First-principles data

According to optB86b-vdW, a 6-layer stack of InSe in AbbA BccB CaaC AbbA BccB CaaC stacking (sites lettered from the bottom, anions in capitals) (remark: not checked against measurements) has a mean electrostatic potential at layer 2's atoms minus layer 1's (from the bottom) of 12.9 mV, a mean electrostatic potential at layer 3's atoms minus layer 2's (from the bottom) of -2.4 mV, a mean electrostatic potential at layer 4's atoms minus layer 3's (from the bottom) of -5.3 mV, a mean electrostatic potential at layer 5's atoms minus layer 4's (from the bottom) of -9.2 mV and a mean electrostatic potential at layer 6's atoms minus layer 5's (from the bottom) of -28.0 mV.